Crystal  System  Theory  Remark  Depth of the bulk valence band maximum below the vacuum level of the positive polar face [eV]  E_vac − E_VBM(bulk) at the negative polar surface [eV]
free-standing (111) slab of polar orthorhombic (Pca21) HfO2 with 4 cation layers  polar c axis, bare surfaces  one-shot HSE06 on r2SCAN+rVV10 orbitals and geometries  this method missed its lab check; the k-mesh can miss a band edge  7.27  9.03